DFT (r2SCAN) run on Al substitution for Ta at the (112̄1) TB in WC-type TaN, substituting for Ta 2.1 Å from the boundary plane, one solute atom per 0.66 nm² (remark: not checked against measurements) finished: segregation energy from substitutional solution in the TaN bulk (negative when the solute is bound) = -0.42 eV